formula, space group, functional, bulk modulus K [GPa]
PuPb, #65, MACE-MPA-0 (machine-learned potential), 61
TiMo2, Fd-3m, EAM (force field), 161
InGa3SbAs3, #1, GGA-PBEsol, 60
LaZnGa2Al4, #123, GGA-PBEsol, 78
Ba3SrPo4, #221, vdW-DF-C09, 33
Ca3Cu2Be2P4, P-3m1, r²SCAN, 83
CaSnBi2O8, #65, GGA-PBEsol, 134
Na3LaAs2, P-3m1, GGA-PBEsol, 41